{"formula": "W3Ti2N5", "sg": "P-6m2, hexagonal", "case": "neutral tungsten vacancy (site 1 of 2), 40-atom supercell", "xc": "DFT (LDA)", "average DOS within approximately ±0.4 eV of the Fermi level [states/eV per atom]": 0.395}
{"formula": "RhLa4", "sg": "I41/amd, tetragonal", "case": "strontium substitutional on lanthanum, 1 out of 24", "xc": "N12", "average DOS within approximately ±0.4 eV of the Fermi level [states/eV per atom]": 1.522}
{"formula": "aluminum diboride", "sg": "P6/mmm, hexagonal", "xc": "optB88-vdW", "average DOS within approximately ±0.4 eV of the Fermi level [states/eV per atom]": 0.124}
{"formula": "Ga2Cu3Y", "sg": "Cmmm, orthorhombic", "case": "neutral gallium vacancy, 36-atom supercell", "xc": "hybrid DFT (HSE06)", "average DOS within approximately ±0.4 eV of the Fermi level [states/eV per atom]": 0.326}